Calculated properties

Crystal; System; Theory; Remark; Hf 4f7/2 binding energy (referenced to the vacuum level of the adsorbate-free surface, calibrated to one measured line) [eV]
hydroxyl-covered m-HfO2(-111) with terminal OH at 2.3/nm², bridging OH at 2.3/nm² and H2O at 2.3/nm²; "surface Hf atom (bonded to 6 O, and to N of the adsorbate; 2.0 Å below the adsorbate-free surface's top heavy atom) beside intact adsorbed aniline, 0.76 nm⁻² coverage"; HSE06 ΔSCF on r2SCAN+rVV10 geometries; "its lab check passed, but had no case like this; its calibration, in a metal, may not carry over; less sure for a transition metal in a compound"; 21.03